Calculated properties

crystal  space group  method  result
Ag2HfTe3  #12  r2SCAN+rVV10  shortest Ag–Te bond length 2.75 Å; shortest Hf–Te bond length 2.78 Å
AgCrHfS4  #10  r2SCAN meta-GGA  shortest Cr–S bond length 2.46 Å; shortest Hf–S bond length 2.53 Å; shortest Ag–S bond length 2.66 Å